Computed values

RPBE//rev-vdW-DF2 gives SiH₄* + F* ⟶ SiH₃* + HF* over the Si-terminated tetragonal-phase WSi₂(112) slab precovered with 16.9 F atoms per nm² (slab cell with a surface area of 1.24 nm²) (remark: not checked against measurements; the surface itself rearranges; the layer rearranges into a lower form than its reference; the layer rearranges into a higher form than its reference, and a lower one may exist; the layer has a lower arrangement that the search missed; may include a further rebuilding of the surface) a reaction energy at infinite separation of the adsorbed species of 1.07 eV.
rev-vdW-DF2 predicts that the reaction Si₃H₈* → SiH₃SiH₂* + SiH₃* on Co/Si-terminated CoSi(100) precovered with 1.3 iPr-amd per nm² (1.56 nm² cell, iPr-amd: N,N'-diisopropylacetamidinate) (remark: this method missed its lab check on clean surfaces' barriers; the clean surface's cell may differ in width) has a ΔE_TS relative to the clean surface (gas-phase reference for both) of 0.27 eV.
TASK gives C_Si + F near the 4H-SiC/SiO₂ interface (polar faces) (depth 3.2 Å in the 4H-SiC, SiO₂ on Si-face (0001), interface 1) (remark: one site in one model; a metastable level in HSE06; includes a wider rearrangement of the stack; the same calculation in HSE06 missed its lab check) a +3/+2 CTL referenced to the 4H-SiC VBM of 0.50 eV.
DFT-PBEsol predicts that the band of the bend of OH bonded to two Hf (the 2nd highest in wavenumber of 4 such; one mode per cell) at the reacting site after the step O-H* + MoO2Cl2 → O-MoO2Cl* + HCl on hydroxylated monoclinic HfO2(001), with 7.6 bridging OH per nm² (1.1 nm² cell) (remark: not checked against measurements; the product may have lower forms) has an I_IR per cell (E ⊥ surface) of 0.2 km/mol.
DFT-PBEsol predicts that the band of the bend of OH bonded to Si (the lower in wavenumber of 2 such; one mode per cell) at the reacting site after the step O-HfCl3* + tBuOH → O-HfCl2(OtBu)* + HCl (earlier: HfCl4 binds at O-H and loses Cl as HCl) on Q³ α-cristobalite SiO₂(101) surface (4.9 SiOH nm⁻²) (1.6 nm² per periodic cell) (remark: such values missed their lab check in r2SCAN+rVV10; the product may have lower forms) has an ω_harm of 869 1/cm.
ωB97X-D3(BJ) gives gaseous IrH(C2H4)(acac)I (acac: acetylacetonate) a net dipole moment of 6.45 D.
DFT-r2SCAN predicts that a Zn atom (bonded to 4 O; 3.12 Å from the defect) at an O vacancy (charge +2; the missing O was bonded to 1 In and 2 Zn; nearest metals In at 2.1 Å, Zn at 2.3 Å, Zn at 2.4 Å, Zn at 3.1 Å and Zn at 3.1 Å) in a-In-Zn-O (cation ratio In:Zn = 1:5) (remark: not checked against measurements; a learned potential made the glass; without the cell's charged background, about 0.2 eV higher per unit of positive charge; with the core hole its sign may differ) has a Zn 1s XPS binding energy shift (initial-state approximation) referenced to the mean of all Zn sites in the defect-free film of -0.22 eV and an initial-state chemical shift of the Zn 1s XPS binding energy from the same atom's defect-free value of -0.01 eV.
r2SCAN on r2SCAN+rVV10 geometries gives an N atom (in F2N; bonded to 2 F, and to Pd of the surface) of reacted NF3 (split into F2N (on Pd) and F (on Pd)) on adsorbate-free Pd (111) facet (at a coverage of 0.95/nm²) (remark: other products may be lower) a ground-state QTAIM charge of N of 0.38 e, a Bader charge of N with the core hole (hole charge included) of 0.13 e and a Bader electron gain ΔN of the adsorbate in response to core ionization (overestimates the transferred charge) of 0.88.
HSE06 on r2SCAN geometries gives an In atom (bonded to 6 O; 2.79 Å from the defect) at interstitial H (charge +1; as a hydroxyl; nearest metals In at 2.6 Å, In at 2.7 Å, Ga at 2.7 Å, In at 2.8 Å and In at 3.0 Å) in amorphous InGaZnO_x (In/Ga/Zn molar ratio 2/1/2) (remark: such values missed their lab check, which had only other elements; a learned potential made the glass) a ¹¹⁵In C_Q of -307 MHz.
rev-vdW-DF2 predicts that N₂O* → NO* + N* on Mo(110) precovered with 2.7 CH₂CHCH₂/nm² (slab cell with a surface area of 1.12 nm²) (remark: this method missed its lab check on clean surfaces' barriers; an adsorbed state may be short-lived; it may split as it lands) has an activation barrier relative to the adsorbed reactant of 0.52 eV.
PBEsol on HSE06 geometries predicts that the (As_N–Li_Ga) defect complex in wurtzite GaN (space group P6₃mc) (charge +1, spin 1/2, about C1 symmetry, nucleus: Li with 3 N at 1.89 to 2.06 Å, 1 As at 2.32 Å and 3 Ga at 2.41 to 2.58 Å, part of the defect, 2.32 Å from the atom with the most spin) (remark: a lower, rearranged state exists; the sign means little, as η is near 1) has a ⁷Li quadrupolar coupling constant C_Q of 0.34 MHz.
DFT-r2SCAN gives Se-doped BP (F-43m, 6.7×10²⁰ cm⁻³, 1.56% of P sites substituted) (neutral dopants in a periodic supercell, undoped r2SCAN lattice parameters, without SOC) (remark: not checked against measurements) an electron Fermi energy (E_F − E_c) from the unperturbed host band structure at the same carrier concentration of 0.193 eV and a DOS(E_F) of the pristine host under equivalent rigid-band electron doping of 5.2e+21 per eV per cm³.
TASK on r2SCAN geometries gives rutile GeO2 (P42/mnm) with Ta on 6.25% of the Ge sites (2.2×10²¹ cm⁻³) (periodic array of neutral dopants, at the undoped r2SCAN lattice, no spin-orbit coupling) (remark: not checked against measurements) a calculated mean energy of the majority-spin in-gap impurity band above the valence band maximum of 3.43 eV, a calculated low-energy edge of the spin-majority impurity band (IB) in the forbidden gap, measured from the VB top of 3.30 eV, a calculated highest energy of the dopant-induced gap band in the majority spin channel with respect to the VBM of 3.51 eV, an electron occupancy of the in-gap impurity band in the majority-spin channel of 100 %, a projection of the spin-up (majority) in-gap impurity band onto the Ta atom of 77 % and a fraction of the majority-spin in-gap impurity band localized on the nearest neighbors of Ta of 4 %.
DFT-PBEsol gives ruthenium diffusion along the CSL heterointerface of Rh(111) and β-phase Si₃N₄(0001) (surface cell ratio 25:3, misorientation 30°, ε1 = 2% and ε2 = 2% in Si₃N₄) (remark: the same calculation in r2SCAN missed its lab check; an idealized interface) a migration energy of the substitutional ruthenium–rhodium vacancy complex along [1̄01] of 2.60 eV, a migration energy of the substitutional ruthenium–rhodium vacancy complex along [12̄1] of 2.60 eV, an activation energy for migration of the Ru interstitial or interstitialcy along [1̄01] of 2.84 eV and an activation energy for migration of the Ru interstitial or interstitialcy along [12̄1] of 2.84 eV.
DFT-HSE06 predicts that N on O's site next to interstitial F in monoclinic ZrO2 (space group P21/c) (charge -1, spin 1/2, on the O site with 3 Zr at a mean 2.09 Å, about C1 symmetry, nucleus: O with 4 Zr at 2.13 to 2.33 Å, 2.67 Å from the atom with the most spin) (remark: this charge is never the stable one) has an isotropic hyperfine parameter a for ¹⁷O of -13.2 MHz, an A_dip(¹⁷O) (A∥ = A_iso + 2A_dip) of -3.84 MHz, a ¹⁷O NQCC of -0.90 MHz, an electric field gradient asymmetry parameter of 0.33, a site spin magnetisation (Voronoi-cell integration) of 0.022 electrons and a s-projected spin magnetization within the atom's PAW sphere of 0.002 electrons.
r2SCAN+rVV10 predicts that rhombohedral Sb₂Te₃ (space group R3̄m) (tetradymite structure, uniaxial tensile stress along [21̄1̄0]) (remark: past the first instability in r2SCAN+rVV10) has a transverse strain perpendicular to the loading direction and to [011̄0] at 20% tensile strain of -9.9 %, a transverse strain perpendicular to the loading direction and to [011̄0] at 22.5% tensile strain of -11.1 %, a transverse strain perpendicular to the loading direction and to [011̄0] at 24.2% tensile strain of -12.2 %, a transverse strain perpendicular to the loading direction and to [011̄0] at 25% tensile strain of -12.8 %, a transverse strain perpendicular to the loading direction and to [011̄0] at 25.6% tensile strain of -13.2 % and a transverse strain perpendicular to the loading direction and to [011̄0] at 26.2% tensile strain of -13.8 %.
DFT-PBEsol predicts that a CuInP₂S₆-type monolayer of CuAlP₂Se₆ (fixed-lattice uniform reversal) (remark: not checked against measurements) has a polarization switching barrier of 6.68 meV per 10-atom cell.
DFT-r2SCAN predicts that the (B_Si–C_N) defect complex in β-Si₃N₄ (N site type: 3 × Si at mean 1.73 Å, spin polarization 0 μB at q = +2 and 1 μB at q = +1) (remark: a lower electronic state was found; one charge would lose its carrier to a band; such barriers missed their lab check, and real ones can be far lower) has a classical barrier for hole capture at charge state +1 (configuration-coordinate diagram) of 0.73 eV.
DFT-r2SCAN gives MgZnO₂, Pmc2₁ phase, with 12.5% of Zn replaced by Ge (2.6 × 10^21 cm^-3) (ordered alloy, periodic array of neutral dopants, at the undoped r2SCAN lattice, site symmetry m) (remark: not checked against measurements; the host is distorted throughout the cell; another form is close in energy, and other methods may prefer it) a relaxed-cell strain along a of -0.345 %, a linear strain along b after variable-cell relaxation of 0.293 %, a c-axis lattice strain upon cell relaxation of 1.352 %, a Δa/a per unit doping concentration of 1.64 Å3 and a calculated bandgap variation arising from impurity-induced lattice strain alone of -0.067 eV.
DFT-r2SCAN predicts that cubic TaC (space group Fm3̄m) (under [111] uniaxial tensile stress) (remark: past the first instability in r2SCAN) has a lowest vibrational frequency of a small supercell strained 12.5% in tension (rigid translations removed, imaginary shown as negative) of -0.47 THz, a lowest vibrational frequency of a small supercell strained 15% in tension (rigid translations removed, imaginary shown as negative) of -1.42 THz, a lowest vibrational frequency of a small supercell strained 17.5% in tension (rigid translations removed, imaginary shown as negative) of -1.92 THz and a lowest vibrational frequency of a small supercell strained 27.5% in tension (rigid translations removed, imaginary shown as negative) of -7.04 THz.
ωB97M-V/SMD//B3LYP-D4 gives the cleavage of the W–O bond by aqueous F⁻ in the WO₂(OH)-OWO₂OH cluster model of WO₃ (explicit solvation by 4 further H2O, 1 mol dm⁻³ etchant, mechanism in which the metal first coordinates the new ligand) (remark: this method missed its lab check; includes the metal's uptake of water; the metal may hold too few waters; forms with a further bridge, which can be much lower, were left out) a relative electronic energy of the pre-reactive complex (separated reactants set to zero) of -154.1 kJ/mol, an electronic energy of TS1 (W–F bond formation and H transfer) relative to the separated reactants of -128.6 kJ/mol, a ΔE_elec(separated reactants → IM1, bond unbroken, new metal-bound group other than H2O) of -183.1 kJ/mol, a ΔE_elec of the H-transfer transition state TS2 vs. separated reactants of -124.0 kJ/mol, an electronic energy of IM2 (uncleaved, with a new non-water group attached to the metal) relative to the sum of the isolated reactant energies of -160.5 kJ/mol and an electronic energy of the third transition state (W–O bond breaking) with respect to the separated reactants of -139.3 kJ/mol.
HSE06 on r2SCAN geometries predicts that an O atom (bonded to 2 In and 2 Zn; 3.26 Å from the defect) at an O vacancy with one H 2.4 Å away (charge -1; as H on metal; the missing O was bonded to 1 In and 3 Zn; the metals nearest to the vacant site are In at 1.7 Å, Zn at 1.8 Å, Zn at 2.0 Å, Zn at 2.3 Å and In at 3.3 Å) in a-In-Zn-O (cation ratio In:Zn = 1:3) (remark: such values missed their lab check; a learned potential made the glass; it may ionize in a larger cell; metals trap two of the electrons, and in HSE06 such forms are almost never as stable as charge +1) has an oxygen-17 quadrupolar coupling C_Q of -2.44 MHz.
r2SCAN+rVV10 gives the band of the C-C stretch of CH3 bonded to C (mixed with the rock of CH3 bonded to C; the higher in wavenumber of 2 such; 3 modes per cell) at the reacting site after the step Si-H* + Hf(NEtMe)4 → Si-Hf(NEtMe)3* + HNEtMe on Si0.5Ge0.5(100)-(2×1), with one H on each dimer atom (1.2 nm² cell) (remark: one random arrangement of the alloy; the product may have lower forms) an intensity-weighted centroid of the harmonic frequencies of 1072 1/cm.
r2SCAN-D4//ωB97X-D3(BJ) gives the protolytic elimination of HBr from WBr₃F₂ + HF to form WBr₂F₃ in the gas phase (remark: the same calculation in ωB97M-V missed its lab check on transition metals' reaction enthalpies; strong spin-orbit coupling is left out) a heat of reaction ΔH at 298 K of -6.1 kJ/mol.